According to r²SCAN, Sr2Hf3O8 [C2/m] has a modulus of elasticity in shear of 51 GPa and a Young's modulus (Y) of 134 GPa.
At the r²SCAN level, Y2NiGaSn5 [Amm2] shows a magnetization M of 0.00 μB/atom.
According to HSEsol, CdBa7As16S32 [P1] has an average volume per atom of 25.9 A^3/atom.
According to HSE06, ScSbO4 [C2/c] has a computed energy band gap of 4.51 eV.
At the r2SCAN+rVV10 level, the (1 0 1) facet of K3TaO8 [I-42m] shows an E_vac − E_CBM (semilocal DFT) of 0.46 eV and an ionisation energy I at the semilocal level of 4.43 eV.
According to r²SCAN, the (0 0 1) facet of PdRh3La2NaGe3 [P-4m2] has a surface energy σ of 0.76 J/m².
At the r2SCAN+rVV10 level, a neutral Se vacancy in PdSe [P42/m] shows a ΔM_tot per vacancy of 0.00 μB.
At the r²SCAN level, NbInO3 [Fd-3m] shows a formation energy per atom of -2.29 eV per atom.